Formula  Case  Functional  Remark  Quadrupole coupling C_Q of ⁶⁷Zn [MHz]
amorphous InGaZnO4 with a low mass density of 5.24 g cm⁻³  Zn atom (bonded to 3 O and 1 H; to 4 O without the defect; 1.81 Å from the defect) at an O vacancy holding two H (charge +2; as one H on metal and a hydroxyl; the missing O was bonded to 1 In, 1 Ga and 1 Zn; nearest metals Ga at 1.6 Å, Zn at 2.0 Å, Zn at 3.0 Å, In at 3.0 Å and In at 3.6 Å)  LAK on r2SCAN geometries  such values missed their lab check; a learned potential made the glass  29.0